* orthorhombic ZnSbI in Cmcm: vdW-DF3-opt2 theoretical electronic band gap 0.32 eV
* FeNi2HgN in P4/mmm: OFR2 theoretical electronic band gap 0.00 eV
* SrBeAsH in P3m1: r2SCAN theoretical electronic band gap 1.88 eV
* trigonal Sr₃AsP in P3m1: DD-PBE0 theoretical electronic band gap 1.25 eV
* orthorhombic Hg₂BeTeSe₂ in Cmc2₁: LDA theoretical electronic band gap 0.22 eV
* cubic RhIrTiMg in F-43m: BEEF-vdW theoretical electronic band gap 0.00 eV
* tetragonal Hf₄C₃N in P4/mmm: HSE06 theoretical electronic band gap 0.00 eV
* rhombohedral HgNa₃F₆ in R3, at a pressure of 4 GPa: vdW-DF-cx (remark: doubtful: a missing or small moment may come from starting with too little spin, or none) theoretical electronic band gap 0.00 eV
* rhombohedral Ga₇P₃As₂Sb₂ in R3m, [11-20], [0001] shear strain component = +1.2%: HSE06 theoretical electronic band gap 0.31 eV
* tetragonal MgB₂Se₄ in I4/m: PBEsol theoretical electronic band gap 1.17 eV
* rhombohedral Cd₅PbTe₆ in R3: HSE06 theoretical electronic band gap 1.10 eV
* cubic AuNiMg₂ in Fm-3m: LDA (VWN) theoretical electronic band gap 0.00 eV